Computed values

indium aluminum sulfide (InAlS3) (P61) was studied in r2SCAN+rVV10, where its density ρ equals 3.41 g cm⁻³, its energy above the lowest-energy combination of other phases equals 4 meV atom⁻¹ and its cohesive energy of the solid equals 4.13 eV/atom. Within r2SCAN, Bi8MnAl7(BO3)16 (C2) is found to have a density ρ of 4.47 g cm⁻³, an energy above the lowest-energy combination of other phases of 37 meV atom⁻¹ and a cohesive energy of the solid of 5.93 eV/atom. Within optB86b-vdW, AgBiS2 (R-3m) is found to have a density ρ of 7.20 g cm⁻³ and an energy above the lowest-energy combination of other phases of -2 meV atom⁻¹. Experimentally, AgBiS2 (matildite, P-3m1) has a density of 6.9 g/cm³ (measured density). silver tantalum sulfide (Ag3TaS4) (P-43m) was studied in r2SCAN+rVV10, where its density ρ equals 4.83 g cm⁻³, its energy above the lowest-energy combination of other phases equals 34 meV atom⁻¹ and its cohesive energy of the solid equals 4.28 eV/atom.